First-principles data

[optB88-vdW//r2SCAN+rVV10] hydroxylated α-cristobalite SiO₂(101) (4.9 single silanols/nm²), reaction O-H* + HfCp(NMe2)3 → O-Hf(NMe2)3* + CpH (with further changes of bonds; HfCp(NMe2)3 = (cyclopentadienyl)tris(dimethylamido)hafnium), 1.63 nm² supercell (remark: not checked against measurements; other bonds change too): overall energy change of reaction from isolated reactants to isolated products = -2.26 eV
[r2SCAN+rVV10] amorphous HfO₂ surface bearing 6.7 OH groups per nm², reaction SiMe2(nOct)(NMe2) → SiMe2(nOct)* + NMe2* (SiMe2(nOct)(NMe2) = (dimethylamino)dimethyl(octyl)silane), 2.39 nm² supercell (remark: this method missed its lab check on barriers; one patch of a glass that a learned potential made): transition-state energy referenced to the reactants at infinite separation = -0.34 eV
[optB88-vdW//r2SCAN+rVV10] bare TiN(100) slab, reaction [C4H9S]* + InMe3 → Me* + [C4H9S]InMe2 (InMe3 = trimethylindium) at a full inhibitor layer of butanethiol (bound by BuSH → C4H9S* + ½ H2; 5.6 per nm²), less one molecule per cell,, 1.78 nm² supercell (remark: not checked against measurements; in the adsorbed product the ligand only bridges to the surface; the reference layer relaxed to a lower form): reaction energy with the products still adsorbed, referenced to the separated reactants = -0.10 eV